DFT results

| formula | space group | system | theory | ionization potential (IP) [eV] |
|---|---|---|---|---|
| GeBi2Te4 | R-3m | sheet, 1 layer | HSE06 hybrid DFT | 5.52 |